First-principles data

Compound & Case & Functional & Remark & Result \\
\hline
bilayer of GaSe-type In2SeTe (Te-In-In-Se from the bottom) on GaSe-type In2SeTe (Se-In-In-Te from the bottom) midway between AbbA BccB and AbbA CaaC stacking & sites lettered from the bottom, anions in capitals & HSE06-D3(BJ) on r2SCAN+rVV10 geometries & not checked against measurements; sensitive to the layer spacing, which this method didn't relax & energy referenced to the AbbA BccB configuration 34.76 meV per unit cell \\
parallel bilayer of GaSe-type AlSe with its upper layer shifted 1/6 of the cell's long diagonal from AbbA AbbA stacking & sites lettered from the bottom, anions in capitals, AbbA BccB is at 1/3 & r2SCAN+rVV10 & not checked against measurements & energy referenced to the AbbA BccB configuration 36.75 meV per unit cell; vdW gap d_vdW (atomic plane to atomic plane) 3.701 angstrom; dipole potential step (upper vacuum relative to lower vacuum) 0.8 mV \\
parallel bilayer of GaSe-type AlSe on GaSe in AbbA CaaC stacking & sites lettered from the bottom, anions in capitals, strained to a common lattice & rev-vdW-DF2 & not checked against measurements; sensitive to the choice of valence shells & energy referenced to the AbbA BccB configuration -0.56 meV per unit cell; vdW gap d_vdW (atomic plane to atomic plane) 3.242 angstrom \\